With MS-B86bl, we obtain for the HfZr₂CN₂ (110) surface (I4/mmm, #139) (9.1 Å slab) a work function of 2.20 eV.
Calculations on the LaZnPO (100) surface (P4/nmm, #129) (6.0 Å slab) with r²SCAN yield an ionization energy of 3.86 eV.
Calculations on a tungsten atom occupying a titanium lattice site (W_Ti) in TiTaNb (P3m1, #156) (1 out of 9) with GGA-PBEsol yield a density of states within about 0.4 eV of the Fermi level of 1.420 states/eV per atom.
Calculations on Sc6GeS5 (C2/m) with PET-OMat-S (machine-learned potential) yield a volume of 18.4 Å³/atom.